Simulation summary

transition-state theory on r²SCAN+rVV10 run on a-MgSiO3, reaction Mg-O + H2 → Mg-H + H-O of one molecule with one Mg-O bond, 2.02 Å bond (low-product choice), Mg attacked with 5 O neighbours, leaving O with 1 Si and 2 Mg neighbours at 91° and 137° to the bond (remark: not checked against measurements; a learned potential made the glass; other bonds change too; the search is unsure in glasses with a metal; no tunnelling or back reaction) finished: log10 of the rate constant in s⁻¹ from the pre-reaction complex at 400 °C = -4.3, log10 of the rate constant in s⁻¹ from the pre-reaction complex at 900 °C = 2.6
rev-vdW-DF2 run on reaction Ta(HN(CH3)2)(N(CH3)2)4(NH)* → Ta(N(CH3)2)4(NH)* + HN(CH3)2* on N-terminated ε-TaN(10-11) finished: transition-state Ta–N bond length for the bond being broken = 3.30 Å, magnitude of the imaginary frequency at the transition state in the rigid-slab approximation = 62 cm⁻¹, Q_ads^TS (Bader, net) = -0.63 e, zero-point energy contribution to the forward activation barrier = -0.05 eV
ωB97M-V/SMD//B3LYP-D4 run on Si–Si oxidation by HO2⁻(aq) in silicon modeled as the SiF3-SiH2SiH3 cluster, 3 extra explicit H2O, [etchant] = 1 M, multistep oxidation pathway (remark: this method missed its lab check; no saddle was found, so a constrained structure stands in for it) finished: electronic energy of TS1 (Si–O bond formation and H transfer) relative to the separated reactants = -28.6 kJ/mol
r²SCAN+rVV10 run on Si0.5Ge0.5(100)-(2×1), with one Cl on each dimer atom, C atom (in C4H10AlO; bonded to H, O and 2 C) of reacted AlMe2(OiPr) (split into C4H10AlClO (with Cl from the slab, with no bond to the surface) and CH3 (on Ge)), coverage 0.82 per nm² (remark: one random arrangement of the alloy; other products may be lower) finished: length of the C–H bond = 1.10 Å, length of the C–O bond = 1.42 Å, C–C bond length = 1.52 Å, vertical position with respect to the top non-H surface atom prior to adsorption = 2.5 Å
r2SCAN meta-GGA run on NbN [Fm-3m, no. 225], uniaxial tension along [100] superimposed on a constant hydrostatic pressure of 8 GPa, other stress components relaxed, stress and strain relative to the hydrostatic state (remark: in r2SCAN the structure is unstable, or nearly so, even before it's strained) finished: Nb-N bond length (most elongated bond of this type) under a tensile strain of 12.5% = 2.462 Å, Nb-N bond length (most elongated bond of this type) under a tensile strain of 15% = 2.517 Å, Nb-N bond length (most elongated bond of this type) under a tensile strain of 17.5% = 2.571 Å
HSE06 ΔSCF on r²SCAN+rVV10 geometries run on bare β-Si3N4(0001), C atom (in C6H17N2Si; bonded to 3 H and Si) of reacted SiMe2(NMe2)2 (split into C6H17N2Si (on N and Si) and H (on N)), coverage 0.67 per nm² (remark: not checked against measurements; the surface is metastable, as it has a lower form; other products may be lower) finished: change in C 1s binding energy from that of C bonded to one Si and 3 H in bis(dimethylamino)dimethylsilane vapour = 0.39 eV
PBE0-D3(BJ)//ωB97X-D3(BJ) run on encounter complex in the gas-phase protolytic reaction of In(NH2)Cl2 with NH3 yielding In(NH2)2Cl and HCl, spin-zero state (remark: not checked against measurements) finished: ΔH(298 K) relative to separated reactants = -103.7 kJ/mol
HSE06 on r²SCAN geometries run on amorphous oxide with a metal composition of In:Ga:Zn = 1:3:6, Zn atom (bonded to 4 O; 3.75 Å from the defect) at an O vacancy (charge 0; the missing O was bonded to 2 Ga and 1 Zn; nearest metals Ga at 1.0 Å, Ga at 2.0 Å, Zn at 2.4 Å, Zn at 3.1 Å and Zn at 3.6 Å) (remark: such values missed their lab check; a learned potential made the glass) finished: nuclear quadrupole coupling constant C_Q of ⁶⁷Zn = 18.5 MHz
DD-r²SCAN run on zinc-blende GaAs [F-43m], Mg on Ga's site next to a vacancy of As, in its lowest form at each charge (remark: the spin is unsure) finished: (1-/2-) thermodynamic transition level above the valence band edge = 1.09 eV, linear pressure coefficient of ε(-1/-2) − E_VBM = -17 meV/GPa, pressure coefficient of the depth of the (-1/-2) charge transition level below the conduction band edge = 131 meV/GPa
HSEsol run on AlN, pair made of a Mg dopant on an Al site and a Ti dopant on an Al site, lowest-energy configuration for each charge state (remark: not checked against measurements) finished: minimum principal component of the elastic dipole tensor, charge state +1, Fermi level at the valence band maximum (positive for expansion) = 9.5 eV, intermediate principal value of the force dipole tensor (elastic dipole, positive for dilation of the crystal) in the +1 charge state, EF at the valence band top = 10.5 eV, highest elastic dipole principal value for the defect with charge +1, Fermi level at the top of the valence band (expansion positive) = 10.7 eV
r2SCAN meta-GGA run on Si, pair made of Pt on a lattice site and interstitial C, μ_tot(q = +1) = 1 μB, μ_tot(q = 0) = 0 μB, q = +1 in a metastable atomic configuration (remark: the same atoms are lower as another defect; the spin is unsure; this method missed its lab check) finished: (1+/0) thermodynamic transition level above the valence band edge = 0.02 eV, (1+/0) thermodynamic transition level below the conduction band edge = 0.76 eV
HISS run on indium substituting for silicon near the interface of amorphous SiO2 on amorphous InGaZnO4, model 2, layer: amorphous SiO2, distance from interface 1: 3.0 Å, bonded atoms: 4 O (remark: one site in one model; shallow levels aren't counted; a charge that is stable in HSE06 wasn't tried in r2SCAN) finished: equilibrium trap charge state with EF at Ev of a-InGaZnO4 = 1 e, q(EF = E_CBM), a-InGaZnO4 = -1 e
transition-state theory with Eckart tunneling on r²SCAN-D4//ωB97X-D3(BJ) run on gas-phase oxygen transfer Rh(hfac)(CO)2 + N2O → RhO(hfac)(CO)2 + N2, hfac: hexafluoroacetylacetonate (remark: the same calculation in ωB97M-V missed its lab check on rates; needs a change of spin, so may be far slower; a path in another spin may be far faster; a far lower saddle may exist) finished: log10(k∞/cm³ molecule⁻¹ s⁻¹) at 100 °C on the triplet surface = -41.5, log10(k∞/cm³ molecule⁻¹ s⁻¹) at 200 °C on the triplet surface = -35.4, log10(k∞/cm³ molecule⁻¹ s⁻¹) at 300 °C on the triplet surface = -31.4, log10(k∞/cm³ molecule⁻¹ s⁻¹) at 400 °C on the triplet surface = -28.6
r2SCAN meta-GGA run on interstitial hydrogen in amorphous indium tantalum oxide (In:Ta = 5:1) (remark: a learned potential made the glass; not checked against measurements; in r2SCAN it would probably ionise first at most sites) finished: std. dev. of the lowest single-hop energy barrier over sites, H migration among metal sites, charge state -1 = 0.32 eV
r2SCAN meta-GGA run on 2H-MoS2 [P63/mmc], C on S's site, 2H polytype, at the measured lattice, charge -1, C3v symmetry, local vibrational mode: the highest of 2, 2-fold degenerate finished: harmonic vibrational frequency shift on substituting ¹³C for the defect's ¹²C = -21.0 cm⁻¹
optB88-vdW//rev-vdW-DF2 run on Ir(cod)Cp adsorbed on Ir(111) precovered with 1.2 (Cp) per nm², 1.61 nm² cell, cod: 1,5-cyclooctadiene (remark: the same calculation in rev-vdW-DF2 missed its lab check on clean surfaces) finished: formation energy (against Ir(cod)Cp(g)) = -1.26 eV